r2SCAN+rVV10 run on free-standing (001) slab of tetragonal (P42/nmc) Hf₀.₅Zr₀.₅O₂ with 6 cation layers, Miller indices referred to a 3.6 × 3.6 × 5.2 Å cell, alternating Hf and Zr planes, 2 O adsorbed as peroxide per 26 Å² cell on each surface (remark: not checked against measurements; the k-mesh can miss a band edge) finished: electron affinity (from the bulk band edge, mean of both faces) = 4.59 eV
B3LYP-D4/C-PCM run on the second transition state in the aqueous cleavage of the Si-O bond of Si(OH)3-OPO(OH)2 (a cluster model of phosphosilicate glass) by HF2⁻, 3 further explicit waters, etchant at 1 mol/L, associative path; at this point: Si-O breaks finished: Si-O distance (bond to the leaving group) = 2.190 Å, magnitude of the imaginary frequency = 128 cm-1